## N3≡Ga• dangling bond near the SiO2/Al0.25Ga0.75N polar-face interfaces, 0.6 Å into the Al0.25Ga0.75N from interface 1, the metal face, (0001), of Al0.25Ga0.75N against SiO2, total charge 0, reaction: among the atoms of Ga-H + NH3, a step that breaks Ga-H, Ga-O and N-H and forms Al-N, Al-H, Ga-O and H-H
RPBE results
remark: one path at one site in one model; the H2 is bound to the site; not checked against measurements
reaction energy: 0.90 eV